Computed values

Ti in place of one Ta atom 1.2 Å below the Si-terminated TaSi2(10-12) surface by rev-vdW-DF2 (remark: this method missed its lab check on pure metals) => substitution energy (Ti taken from solid Ti, Ta returned to solid Ta) -0.43 eV, segregation energy (from the like site 4.2 Å deep, negative if this site is favored) -0.18 eV
Si DB with three C nearest neighbours near the interface of SiO2/4H-SiC, polar faces, 0.8 Å into the 4H-SiC from interface 1, the Si face, (0001), of 4H-SiC against SiO2, total charge 0, reaction: Si-H → bare Si + H in a nearby bond by DFT (r2SCAN) (remark: one path at one site in one model; the bonds that change differ from those named; the reactants have a lower arrangement; a lower spin state wasn't relaxed; the same calculation in HSE06 missed its lab check) => forward barrier 3.90 eV
InGaZnO4 (P2/m), Li on Zn's site, Ga and Zn ordered in rows, charge +1, spin 1, about C1 symmetry, nucleus: Ga with 5 O at 1.85 to 2.10 Å, 1.98 Å from the atom with the most spin, mean of 2 alike by hybrid DFT (HSE06) (remark: the isotropic part lacks core polarization) => isotropic ⁶⁹Ga hyperfine coupling a -32.2 MHz, axial ⁶⁹Ga hyperfine coupling b (A∥ = a + 2b) -0.51 MHz
AlN (wurtzite), Li content 2.08% and Si content 4.17% of cation sites, stress-free, one quasi-random Al45Si2LiN48 cell, single domain by hybrid DFT (HSE06) (remark: not checked against measurements) => elastic constant C11 400 GPa, elastic constant C12 138 GPa, elastic constant C13 108 GPa, elastic constant C33 371 GPa, elastic constant C44 121 GPa
gas-phase oxidative addition of NH3 to RhCl3 to form RhH(NH2)Cl3 by PBE0-D3(BJ)//ωB97X-D3(BJ) (remark: the same calculation in ωB97M-V missed its lab check on activation energies; a ground state's spin is unsure) => activation enthalpy at 298 K (from separated reactants, triplet path) 38.3 kJ/mol
gas-phase ion-pair formation e⁻ + Sb(OMe)3 → Sb(OMe)2⁺ + OCH3⁻ + e⁻ by B2GP-PLYP-D3(BJ)//ωB97X-D3(BJ) (remark: not checked against measurements) => thermochemical threshold energy at 0 K 8.65 eV
a-In–Ga–Zn–O with cation ratio In:Ga:Zn = 5:1:6, O atom (bonded to 1 In, 1 Ga and 1 Zn; 3.81 Å from the defect) at an O vacancy holding one H (charge -1; as H on metal; the missing O was bonded to 1 In, 1 Ga and 1 Zn; nearest metals Ga at 1.6 Å, In at 2.2 Å, Zn at 2.9 Å, In at 3.3 Å and In at 3.5 Å) by HSE06 on r²SCAN geometries (remark: such values missed their lab check; a learned potential made the glass; it may ionize in a larger cell; metals trap two of the electrons, and in HSE06 such forms are almost never as stable as charge +1) => quadrupole coupling C_Q of ¹⁷O -4.58 MHz
gas-phase reaction Ru(C6H6) + C6H5OH → RuH(OC6H5)(C6H6), second reactant: a molecular model of a phenolic hydroxyl; surface modeled: an oxidised carbon mask, or a resist by r²SCAN-D4//ωB97X-D3(BJ) (ωB97X-V for some structures) (remark: not checked against measurements) => reaction enthalpy at 298 K -205.6 kJ/mol
CuAu-I AlGaAs2, Sb replacing Ga (Sb(Ga)), an ordered alloy by DD-RSH-CAM => transition level above valence band (+2/+1) 0.91 eV, transition level below conduction band (+2/+1) 1.12 eV, transition level above valence band (+1/0) 1.26 eV, transition level below conduction band (+1/0) 0.78 eV
a shorted capacitor of wurtzite AlN (0001) between Ni(110) electrodes, 8 cation planes thick, fcc Ni strained to fit the film, abrupt single-domain model, planes counted from the interface that the polarization points away from by r²SCAN+rVV10 (remark: not checked against measurements) => out-of-plane polar cation-anion offset in cation plane 1 0.56 Å, out-of-plane polar cation-anion offset in cation plane 2 0.57 Å, out-of-plane polar cation-anion offset in cation plane 3 0.58 Å, out-of-plane polar cation-anion offset in cation plane 4 0.58 Å, out-of-plane polar cation-anion offset in cation plane 5 0.58 Å, out-of-plane polar cation-anion offset in cation plane 6 0.58 Å
hexagonal BN, Pt replacing B (Pt(B)) by DD-RSH-CAM => emission width at 300 K (hole capture at charge -1) 0.57 eV
α-cristobalite SiO2(101) with 2.4 OSiMe3 and 2.4 OH per nm², surface C atom (bonded to 3 H, and to O of the adsorbate; 1.3 Å below the adsorbate-free surface's top heavy atom) beside reacted RuO4 (turned into CH3O4Ru (with CH3 from the slab, on Si)), coverage 0.61 per nm² by r²SCAN on r²SCAN+rVV10 geometries (remark: one of several forms of this termination; other products may be lower) => Bader charge of C (ground state) 0.42 e, Bader charge of C (with the core hole, counting its charge) -0.63 e
ZrHfO4 (Pc, monoclinic), oxygen divacancy (Vac(O)–Vac(O)), polar orthorhombic phase, Hf and Zr in alternate (001) planes, charge +1, spin 1/2, on the O site with 1 Hf and 2 Zr at a mean 2.11 Å and the O site with 2 Hf and 2 Zr at a mean 2.19 Å, about C1 symmetry, nucleus: Zr with 5 O at 2.03 to 2.29 Å, 3.93 Å from the atom with the most spin by PBEsol on HSE06 geometries => quadrupole coupling eQVzz/h of ⁹¹Zr -32.7 MHz, net spin on the atom (in its Voronoi cell) 0.154 electrons
gas-phase reaction SiCl(CH3)3 + SiH(OSiH3)3 → SiH(CH3)3 + SiCl(OSiH3)3, second reactant: a molecular model of a hydride; surface modeled: silica by PBE0-D3(BJ)//ωB97X-D3(BJ) (remark: not checked against measurements) => reaction enthalpy at 298 K 10.2 kJ/mol
bare Pt(111) surface, O atom (in C9H9O3Ru; bonded to C; O-C 1.15 Å) of the adsorbed product of the step Ru(dmbd)(CO)3 → C9H9O3Ru* + H* (Ru(dmbd)(CO)3 dissociates at a C-H bond of one of the diene's methyls; dmbd = 2,3-dimethylbutadiene), coverage 0.94 per nm² by PBEsol ΔSCF on r²SCAN+rVV10 geometries (remark: its lab check passed, but had no case like this; the program warned about the relaxation's electronic state; the product may have lower forms; a charge-transfer final state, so the main line may lie higher) => core-level O 1s binding energy (from the Fermi level, calibrated to one measured line) 532.75 eV
C (Fd-3m, cubic), under a constant hydrostatic tension of 2 GPa, in tension along [111], other stresses relaxed, stress and strain counted from the hydrostatic state by RPBE => true tensile stress (at 1% tensile strain) 10.9 GPa, true tensile stress (at 2.5% tensile strain) 25.8 GPa, true tensile stress (at 5% tensile strain) 46.9 GPa, true tensile stress (at 7.5% tensile strain) 62.9 GPa, true tensile stress (at 10% tensile strain) 73.4 GPa, true tensile stress (at 12.5% tensile strain) 77.0 GPa
GaN (wurtzite), Y content 33.3% of cation sites, (0001) film at -3% biaxial strain, one quasi-random Ga32Y16N48 cell, uniform polarization reversal through the layered hexagonal structure by DFT (PBEsol) (remark: the same calculation in r2SCAN+rVV10 missed its lab check; real films switch at far lower fields) => intrinsic coercive field from the path's steepest slope (forward) 38.0 MV/cm, intrinsic coercive field from the path's steepest slope (backward) 39.7 MV/cm
N2 adsorbed on the clean NiSi(010) surface, indexed in the Pnma setting with b shortest, coverage 0.89 per nm², intact by r²SCAN+rVV10 (remark: not checked against measurements; the thin slab distorts; the surface is metastable, as it has a lower form) => adsorption energy (negative if bound) -0.55 eV
the aqueous equilibrium [Sn(H2O)5]²⁺ + C2H2N3⁻ ⇌ [Sn(C2H3N3)(OH)(H2O)2]⁺ + 2 H2O, ligand, in any protonation state: 1,2,4-triazole by PBE0-D3(BJ)/SMD//B3LYP-D4 with no outer waters (remark: the same calculation in ωB97M-V/SMD missed its lab check; the method's mean absolute error on like measurements is 8.8 log units) => log10 of the binding constant at 25 °C 16.4
step MoO(OH)* + H* → MoO* + H2O* on the Si-terminated (112) facet of the tetragonal phase of MoSi2 by harmonic transition-state theory on r²SCAN+rVV10//rev-vdW-DF2 (remark: the same calculation in rev-vdW-DF2 missed its lab check on barriers; the saddle is only one stage's, and another may be higher; DFT didn't follow the whole path) => log10 of the forward rate constant in s⁻¹ (200 °C, per site at unit coverages) -4.6, log10 of the forward rate constant in s⁻¹ (300 °C, per site at unit coverages) -1.6, log10 of the forward rate constant in s⁻¹ (400 °C, per site at unit coverages) 0.5, log10 of the backward rate constant in s⁻¹ (300 °C, per site at unit coverages) 9.5
O vacancy near the interface of a HfO2 and SiO2 bilayer on Si(110), HfO2 outermost, 2.2 Å into the amorphous SiO2 from interface 2, the first interface of SiO2 with HfO2, at a site bonded to 1 Hf + 1 Si by hybrid DFT (HSE06) (remark: one site in one model; one charge is only metastable; this method missed its lab check) => transition level above valence band of Si (+1/0) -0.61 eV, transition level below conduction band of Si (+1/0) 1.74 eV, transition level above valence band of amorphous SiO2 (+1/0) 3.02 eV, transition level below conduction band of amorphous SiO2 (+1/0) 4.45 eV, transition level above valence band of amorphous HfO2 (+1/0) 2.24 eV, transition level below conduction band of amorphous HfO2 (+1/0) 3.32 eV
In-Ga-O in the amorphous phase (In:Ga at. ratio 3:1), O atom (bonded to 3 In; 2.68 Å from the defect) at an O vacancy (charge +2; the missing O was bonded to 3 In; nearest metals In at 2.2 Å, In at 2.3 Å, In at 2.3 Å, In at 3.6 Å and In at 3.6 Å) by DFT (r2SCAN) (remark: such values missed their lab check; a learned potential made the glass) => quadrupole coupling C_Q of ¹⁷O 5.88 MHz, field-gradient asymmetry η 0.11
reaction MoO2Br2(g) + 3/8 (CH3)2NNH2(g) → Mo(s) + 3/4 CO2(g) + 3/8 N2(g) + 2 HBr(g) + 1/2 H2O(g) by optB88-vdW//rev-vdW-DF2 (remark: this method missed its lab check, putting depositions too far uphill) => electronic reaction energy 1.69 eV, reaction free energy with each gas at 1 bar (200 °C) 0.06 eV, reaction free energy with each gas at 1 bar (300 °C) -0.23 eV, reaction free energy with each gas at 1 bar (400 °C) -0.52 eV
amorphous Si3N4 surface with 4.3 NH2 nm⁻² and 4.3 NH nm⁻², reaction MoCl5 → MoCl5* (in which the surface's Si-N bond parts), 1.16 nm² cell, gas at 10 Pa by transition-state theory on optB88-vdW//r²SCAN+rVV10 (remark: r2SCAN+rVV10 missed its lab check on sticking probabilities; includes a surface proton's move; its edge-sharing tetrahedra may be unusually reactive; one patch of a glass that a learned potential made; the product can fall back, so it assumes a further step that takes 1 s; the slab has a lower form; with estimated vibrations) => log10 of the net rate per site in s⁻¹, ignoring competing reactions (150 °C) -8.6, log10 of the net rate per site in s⁻¹, ignoring competing reactions (250 °C) -6.9, log10 of the net rate per site in s⁻¹, ignoring competing reactions (350 °C) -5.8, log10 of the net rate per site in s⁻¹, ignoring competing reactions (450 °C) -5.0
the gas-phase oxygen transfer MoOF4 + CO → MoF4 + CO2 by PBE0-D3(BJ)//ωB97X-D3(BJ) (remark: the same calculation in ωB97M-V missed its lab check on transition metals' reaction enthalpies) => reaction enthalpy at 298 K -5.8 kJ/mol
amorphous indium gallium zinc oxide (In:Ga:Zn = 2:1:3 in atomic ratio) with interstitial hydrogen, 162-atom sample no. 7, Fermi level at the conduction band minimum, against ½H2 by HSE06 (relaxed in HSE06) (remark: a learned potential made the glass; not checked against measurements) => formation energy at the most stable site (charge +1) -0.99 eV, formation energy at the most stable site (charge -1, counting only the hydride at -1) 0.57 eV
gaseous SiF2⁺, doublet, cation of: silicon difluoride by ωB97X-D3(BJ) => harmonic wavenumber (mode 1 of 3 in ascending order) 292 cm-1, harmonic wavenumber (mode 2 of 3 in ascending order) 938 cm-1, harmonic wavenumber (mode 3 of 3 in ascending order) 1125 cm-1
perovskite-phase BaZrO3 with Ca occupying 2 of the Ba sites in 8 formula units, one quasi-random cell, stress-free by DFT-LDA (remark: not checked against measurements; the perovskite cell's tilts and polarity may come from its cation order) => energy relative to 0.75 perovskite BaZrO3 + 0.25 perovskite CaZrO3 151.1 meV per formula unit
[GeF2(OH)4]²⁻(aq) + HF(aq) ⇌ [GeF3(OH)3]²⁻(aq) + H2O by ωB97M-V/SMD//B3LYP-D4 with 12 explicit outer waters (remark: not checked against measurements, and ωB97M-V/SMD's mean absolute error on binding constants is 1.8 log units) => log10 of the equilibrium constant at 25 °C 7.0, standard Gibbs energy of reaction at 25 °C -40.0 kJ/mol
bare Rh(111) surface, Cl atom (in Cl3Hf; bonded to Hf, and to Rh of the surface; one of 2 alike) of the adsorbed product of the step HfCl4 → HfCl3* + Cl*, coverage 1.01 per nm² by RPBE ΔSCF on r²SCAN+rVV10 geometries (remark: not checked against measurements; the product may have lower forms) => core-level Cl 2p3/2 binding-energy shift (relative to Cl bonded to Hf in gaseous HfCl4, after adding the adsorbate-free surface's work function) -2.28 eV
isolated neutral B–W diatomic system, lowest electronic state found, spin-unrestricted by scalar-relativistic r²SCAN => net number of unpaired spins (0.45 Å apart) 1, net number of unpaired spins (0.5 Å apart) 1, net number of unpaired spins (0.6 Å apart) 1, net number of unpaired spins (0.7 Å apart) 1, net number of unpaired spins (0.8 Å apart) 3, net number of unpaired spins (0.9 Å apart) 3
polar orthorhombic (Pca21) ZrO2 with Se on 6.25% of the anion sites, stress-free, Zr32O60Se4 cell by DFT (PBEsol) (remark: not checked against measurements) => lattice constant a 5.332 Å, lattice constant b 5.123 Å, lattice constant c 5.163 Å